Simulation summary

Pd3Zn (Imm2) by DFT (r2SCAN) => average DOS within approximately ±0.2 eV of the Fermi level 0.459 states/eV per atom, average electron speed at the Fermi level 5.886 10⁵ m/s
Pb$_{2}$Mg$_{2}$SSe$_{3}$ (P3m1, no. 156), same cell size and shape as Pb$_{2}$Cd$_{2}$SSe$_{3}$ by HSE12 => theoretical energy gap 2.04 eV
Cs$_{2}$CdTe$_{2}$ (Ibam, no. 72) by DFT (r2SCAN) => ΔH$_{f}$ -1.10 eV atom⁻¹
Sc$_{2}$O$_{2}$Se (Immm, no. 71) by DFT (PBEsol) => V/N 16.3 Å^3/atom
Mn$_{3}$Fe$_{4}$HgO$_{12}$ (C2/m, no. 12) by PBE+U => V/N 10.7 Å^3/atom
W7Ni (I4/mmm) by DFT (PBEsol) (remark: doubtful: the average over energy may be far from the value at the Fermi level itself, and can even change the other way) => average DOS within approximately ±0.2 eV of the Fermi level 0.703 states/eV per atom
AgCuZnSnSe4 (C2), C2 order by vdW-DF3-opt1 (remark: doubtful: it includes the strain energy of another functional's geometry) => energy relative to the I-4 ordering -2.330 meV per atom
Fe$_{4}$N$_{3}$ (I4/mmm, no. 139), spins antiparallel between neighbouring (100) planes by DFT (PBEsol) => theoretical energy gap 0.00 eV
HfTiZr$_{2}$Ta$_{4}$Ge$_{4}$ (P4mm, no. 99), +2% uniaxial deformation along [100] by DFT (r2SCAN) => average DOS within approximately ±0.4 eV of the Fermi level 0.492 states/eV per atom, ΔE vs. the undeformed cell 1.450 meV per atom, uniaxial normal stress (compression negative) 1.498 GPa
Ca4Ir4Si3Ge (R3) by DFT (r2SCAN) => V/N 21.3 Å^3/atom
Sc$_{4}$Al$_{3}$Ge (Pmm2, no. 25) by MACE-MPA-0 (machine-learned potential) => Voigt–Reuss–Hill shear modulus 30.99 GPa, aggregate Young's modulus Y (VRH) 81.03 GPa, VRH Poisson's ratio 0.307, longitudinal sound speed in the polycrystalline material 5.734 km/s, polycrystalline transverse sound velocity 3.025 km/s, Debye temperature (elastic) 368.3 K
CsHBr$_{2}$ (I4/mcm, no. 140) by DD-r²SCANH => theoretical lowest direct bandgap 7.340 eV